DFT results

With r²SCAN+rVV10, we obtain for a slab model of the orthorhombic Pca21 HfO2 (011) surface (free-standing, 8 cation layers) (polar axis: c, adsorbed HCl: 3 per face, cell area: 37 Å²) (remark: not checked against measurements; it may have no barrier to the lower form; only metastable) a mean bond length in cation layer 1 (counted from the polarization's positive face) of 2.199 Å, a mean bond length in cation layer 2 (counted from the polarization's positive face) of 2.148 Å, a mean bond length in cation layer 3 (counted from the polarization's positive face) of 2.121 Å, a mean bond length in cation layer 4 (counted from the polarization's positive face) of 2.116 Å, a mean bond length in cation layer 5 (counted from the polarization's positive face) of 2.117 Å and a mean bond length in cation layer 6 (counted from the polarization's positive face) of 2.122 Å.

Calculations on a free-standing (110) film of 5 cation layers cut from polar orthorhombic (Pca21) ZrO2 (polar axis c, bare) with r²SCAN+rVV10 (remark: not checked against measurements) yield a mean bond length in cation layer 1 (counted from the face with the higher vacuum level) of 2.041 Å, a mean bond length in cation layer 2 (counted from the face with the higher vacuum level) of 2.149 Å, a mean bond length in cation layer 3 (counted from the face with the higher vacuum level) of 2.144 Å, a mean bond length in cation layer 4 (counted from the face with the higher vacuum level) of 2.144 Å and a mean bond length in cation layer 5 (counted from the face with the higher vacuum level) of 2.075 Å.

With r²SCAN+rVV10, we obtain for a free-standing (010) film of 8 cation layers cut from antipolar orthorhombic (Pbca) Hf0.5Zr0.5O2 (indexed on a 10.0 × 5.2 × 5.1 Å cell, Hf and Zr in alternate planes, bare) (remark: not checked against measurements) a mean bond length in cation layer 1 (counted from the face with the higher vacuum level) of 2.050 Å, a mean bond length in cation layer 2 (counted from the face with the higher vacuum level) of 2.134 Å, a mean bond length in cation layer 3 (counted from the face with the higher vacuum level) of 2.140 Å, a mean bond length in cation layer 4 (counted from the face with the higher vacuum level) of 2.141 Å, a mean bond length in cation layer 5 (counted from the face with the higher vacuum level) of 2.141 Å and a mean bond length in cation layer 6 (counted from the face with the higher vacuum level) of 2.141 Å.